DFT results

formula  case  functional  remark  phonon frequency at 50% thermal conductivity accumulation [THz]  phonon mean free path Λ corresponding to a normalized cumulative thermal conductivity of 50% [nm]
3C-silicon carbide  point defect As_C, q = +1, defect density 1×10²⁰ cm⁻³, RTA at 300 K, without phonon-carrier scattering  HSE06 (partly with r2SCAN force constants) + T-matrix and Boltzmann transport  the same calculation in r2SCAN missed its lab check on dopants that give free carriers; the defect's scattering is probably a little low; may not be converged in the phonon mesh  2.2  1700